{"formula": "amorphous InGaZnO4 of low density (5.24 g/cm³)", "case": "metal atom (of those within 4 Å) whose 1s level changes most at an O vacancy (charge +2)", "xc": "DFT (r2SCAN)", "remark": "such values missed their lab check, which had only other elements; a learned potential made the glass; some sites aren't minima in HSE06; some sites include a lasting rearrangement of the glass", "average absolute ¹¹⁵In quadrupole coupling constant C_Q over 6 sites occupied by In [MHz]": 369, "minimum magnitude of the ¹¹⁵In quadrupolar coupling constant C_Q over 6 In sites [MHz]": 263, "¹¹⁵In C_Q magnitude (max. of 6 In sites) [MHz]": 665, "spread (1 s.d.) in the absolute value of the nuclear quadrupole coupling constant C_Q of ¹¹⁵In among 6 sites where the atom is indium [MHz]": 150}
{"formula": "amorphous In-Ga-Zn oxide (In:Ga:Zn = 2:1:2)", "case": "metal with a share of the trapped electrons at interstitial H (charge -1; with two electrons trapped on metals)", "xc": "HSE06 on r2SCAN geometries", "remark": "such values missed their lab check, which had only other elements; a learned potential made the glass; most sites may ionize in a larger cell; some sites aren't minima in HSE06; most sites include a lasting rearrangement of the glass; most sites are probably less stable than at charge +1", "absolute value of C_Q(¹¹⁵In), averaged over the 9 sites with 5-fold oxygen coordination [MHz]": 262}
{"formula": "glassy In2O3", "case": "nearest metal to an H on metal at an O vacancy holding two H (charge +2)", "xc": "HSE06 on r2SCAN geometries", "remark": "such values missed their lab check, which had only other elements; a learned potential made the glass", "average absolute ¹¹⁵In quadrupole coupling constant C_Q over 7 sites occupied by In [MHz]": 259, "minimum magnitude of the ¹¹⁵In quadrupolar coupling constant C_Q over 7 In sites [MHz]": 88, "¹¹⁵In C_Q magnitude (max. of 7 In sites) [MHz]": 380, "spread (1 s.d.) in the absolute value of the nuclear quadrupole coupling constant C_Q of ¹¹⁵In among 7 sites where the atom is indium [MHz]": 107}
{"formula": "amorphous InGaZnO_x (In/Ga/Zn molar ratio 1/1/4)", "case": "metal atom (of those within 4 Å) whose 1s level changes most at interstitial H (charge +1)", "xc": "HSE06 on r2SCAN geometries", "remark": "such values missed their lab check, which had only other elements; a learned potential made the glass; most sites include a lasting rearrangement of the glass", "average absolute ¹¹⁵In quadrupole coupling constant C_Q over 5 sites occupied by In [MHz]": 287, "minimum magnitude of the ¹¹⁵In quadrupolar coupling constant C_Q over 5 In sites [MHz]": 228, "¹¹⁵In C_Q magnitude (max. of 5 In sites) [MHz]": 379, "spread (1 s.d.) in the absolute value of the nuclear quadrupole coupling constant C_Q of ¹¹⁵In among 5 sites where the atom is indium [MHz]": 58}
{"formula": "amorphous In-Ga-Zn oxide (In:Ga:Zn = 10:1:1)", "case": "metal atom (of those within 4 Å) whose 1s level changes most at an O vacancy (charge +2)", "xc": "LAK on r2SCAN geometries", "remark": "such values missed their lab check, which had only other elements; a learned potential made the glass; some sites aren't minima in HSE06; some sites include a lasting rearrangement of the glass", "average absolute ¹¹⁵In quadrupole coupling constant C_Q over 26 sites occupied by In [MHz]": 268, "minimum magnitude of the ¹¹⁵In quadrupolar coupling constant C_Q over 26 In sites [MHz]": 61, "¹¹⁵In C_Q magnitude (max. of 26 In sites) [MHz]": 541, "spread (1 s.d.) in the absolute value of the nuclear quadrupole coupling constant C_Q of ¹¹⁵In among 26 sites where the atom is indium [MHz]": 112, "absolute value of C_Q(¹¹⁵In), averaged over the 5 sites with 4-fold oxygen coordination [MHz]": 385, "absolute value of C_Q(¹¹⁵In), averaged over the 19 sites with 5-fold oxygen coordination [MHz]": 251}
{"formula": "amorphous InGaZnO_x (In/Ga/Zn molar ratio 2/1/1)", "case": "metal with a share of the trapped electrons at interstitial H (charge -1; with two electrons trapped on metals)", "xc": "LAK on r2SCAN geometries", "remark": "such values missed their lab check, which had only other elements; a learned potential made the glass; most sites may ionize in a larger cell; some sites aren't minima in HSE06; most sites include a lasting rearrangement of the glass; most sites are probably less stable than at charge +1", "absolute value of C_Q(¹¹⁵In), averaged over the 11 sites with 5-fold oxygen coordination [MHz]": 247}
{"formula": "amorphous In-Ga-Zn oxide (In:Ga:Zn = 1:4:1)", "case": "metal with a share of the trapped electrons at interstitial H (charge -1; with two electrons trapped on metals)", "xc": "HSE06 on r2SCAN geometries", "remark": "such values missed their lab check, which had only other elements; a learned potential made the glass; some sites may ionize in a larger cell; some sites aren't minima in HSE06; most sites include a lasting rearrangement of the glass; most sites are probably less stable than at charge +1", "average absolute ¹¹⁵In quadrupole coupling constant C_Q over 33 sites occupied by In [MHz]": 323, "minimum magnitude of the ¹¹⁵In quadrupolar coupling constant C_Q over 33 In sites [MHz]": 141, "¹¹⁵In C_Q magnitude (max. of 33 In sites) [MHz]": 517, "spread (1 s.d.) in the absolute value of the nuclear quadrupole coupling constant C_Q of ¹¹⁵In among 33 sites where the atom is indium [MHz]": 85, "absolute value of C_Q(¹¹⁵In), averaged over the 9 sites with 3-fold oxygen coordination [MHz]": 377, "absolute value of C_Q(¹¹⁵In), averaged over the 16 sites with 4-fold oxygen coordination [MHz]": 320}
{"formula": "In-Zn-O in the amorphous phase (In:Zn at. ratio 5:1)", "case": "nearest metal to an H on metal at an O vacancy holding two H (charge 0)", "xc": "LAK on r2SCAN geometries", "remark": "such values missed their lab check, which had only other elements; a learned potential made the glass; some sites aren't minima in HSE06; some sites include a lasting rearrangement of the glass", "average absolute ¹¹⁵In quadrupole coupling constant C_Q over 12 sites occupied by In [MHz]": 256, "minimum magnitude of the ¹¹⁵In quadrupolar coupling constant C_Q over 12 In sites [MHz]": 136, "¹¹⁵In C_Q magnitude (max. of 12 In sites) [MHz]": 398, "spread (1 s.d.) in the absolute value of the nuclear quadrupole coupling constant C_Q of ¹¹⁵In among 12 sites where the atom is indium [MHz]": 82, "mean magnitude of the nuclear quadrupole coupling constant C_Q of ¹¹⁵In over the 6 sites bonded to 4 O and 1 H [MHz]": 265, "mean magnitude of the nuclear quadrupole coupling constant C_Q of ¹¹⁵In over the 3 sites bonded to 5 O and 1 H [MHz]": 303}
{"formula": "In-Zn-O in the amorphous phase (In:Zn at. ratio 1:5)", "case": "metal with a share of the trapped electrons at an O vacancy holding one H (charge -1; with two electrons trapped on metals)", "xc": "DFT (r2SCAN)", "remark": "such values missed their lab check, which had only other elements; a learned potential made the glass; most sites may ionize in a larger cell; some sites include a lasting rearrangement of the glass; most sites are probably less stable than at charge +1", "average absolute ¹¹⁵In quadrupole coupling constant C_Q over 10 sites occupied by In [MHz]": 287, "minimum magnitude of the ¹¹⁵In quadrupolar coupling constant C_Q over 10 In sites [MHz]": 123, "¹¹⁵In C_Q magnitude (max. of 10 In sites) [MHz]": 454, "spread (1 s.d.) in the absolute value of the nuclear quadrupole coupling constant C_Q of ¹¹⁵In among 10 sites where the atom is indium [MHz]": 102}
{"formula": "In-Ga-O in the amorphous phase (In:Ga at. ratio 1:2)", "case": "metal with a share of the trapped electrons at an O vacancy holding one H (charge -1; with two electrons trapped on metals)", "xc": "HSE06 on r2SCAN geometries", "remark": "such values missed their lab check, which had only other elements; a learned potential made the glass; some sites may ionize in a larger cell; some sites aren't minima in HSE06; some sites include a lasting rearrangement of the glass; most sites are probably less stable than at charge +1", "average absolute ¹¹⁵In quadrupole coupling constant C_Q over 28 sites occupied by In [MHz]": 314, "minimum magnitude of the ¹¹⁵In quadrupolar coupling constant C_Q over 28 In sites [MHz]": 134, "¹¹⁵In C_Q magnitude (max. of 28 In sites) [MHz]": 517, "spread (1 s.d.) in the absolute value of the nuclear quadrupole coupling constant C_Q of ¹¹⁵In among 28 sites where the atom is indium [MHz]": 101, "absolute value of C_Q(¹¹⁵In), averaged over the 5 sites with 3-fold oxygen coordination [MHz]": 421, "absolute value of C_Q(¹¹⁵In), averaged over the 13 sites with 4-fold oxygen coordination [MHz]": 296}
{"formula": "amorphous InGaZnO_x (In/Ga/Zn molar ratio 3/1/2)", "case": "metal atom (of those within 4 Å) whose 1s level changes most at an O vacancy (charge +2)", "xc": "DFT (r2SCAN)", "remark": "such values missed their lab check, which had only other elements; a learned potential made the glass; some sites aren't minima in HSE06; some sites include a lasting rearrangement of the glass", "average absolute ¹¹⁵In quadrupole coupling constant C_Q over 17 sites occupied by In [MHz]": 270, "minimum magnitude of the ¹¹⁵In quadrupolar coupling constant C_Q over 17 In sites [MHz]": 81, "¹¹⁵In C_Q magnitude (max. of 17 In sites) [MHz]": 409, "spread (1 s.d.) in the absolute value of the nuclear quadrupole coupling constant C_Q of ¹¹⁵In among 17 sites where the atom is indium [MHz]": 87, "absolute value of C_Q(¹¹⁵In), averaged over the 11 sites with 5-fold oxygen coordination [MHz]": 280}
{"formula": "amorphous InGaZnO_x (In/Ga/Zn molar ratio 5/1/3)", "case": "nearest metal to an H on metal at an O vacancy holding one H (charge +1)", "xc": "DFT (r2SCAN)", "remark": "such values missed their lab check, which had only other elements; a learned potential made the glass; some sites aren't minima in HSE06; some sites include a lasting rearrangement of the glass", "average absolute ¹¹⁵In quadrupole coupling constant C_Q over 7 sites occupied by In [MHz]": 216, "minimum magnitude of the ¹¹⁵In quadrupolar coupling constant C_Q over 7 In sites [MHz]": 87, "¹¹⁵In C_Q magnitude (max. of 7 In sites) [MHz]": 282, "spread (1 s.d.) in the absolute value of the nuclear quadrupole coupling constant C_Q of ¹¹⁵In among 7 sites where the atom is indium [MHz]": 71, "mean magnitude of the nuclear quadrupole coupling constant C_Q of ¹¹⁵In over the 4 sites bonded to 5 O and 1 H [MHz]": 201}